{"compound": "Ba4Sr2La2Co4O15", "space_group": "Cc", "method": "r2SCAN+U", "VB effective density of states at 300 K [per cm³]": 7e+20, "energy separation to the next valence band of the same spin [eV]": 0.00, "energy distance to the opposite-spin VBM [eV]": 0.05}
{"compound": "WC-type tantalum arsenide", "method": "DFT (r2SCAN)", "absorption cross section per unit volume of a small sphere in water from 400 to 700 nm [μm²/μm³]": 11, "absorption cross section per unit volume of a small sphere in water from 700 to 1350 nm [μm²/μm³]": 2.9}
{"compound": "BaCa2LaAu4", "space_group": "R-3m", "method": "DFT (r2SCAN)", "bulk modulus [GPa]": 41}
{"compound": "silver cobalt platinum oxide AgCoPtO4", "space_group": "Imma", "method": "r2SCAN+U shifted to the HSE06 gap", "calculated excess of the optical onset over the energy gap [eV]": 0.19, "direct optical absorption onset E_onset at 10 μm⁻¹ [eV]": 2.79, "direct absorption coefficient at 589 nm [per μm]": 0.00, "limiting efficiency of a 0.5-micrometre-thick solar cell based on the direct absorption spectrum [%]": 9.9}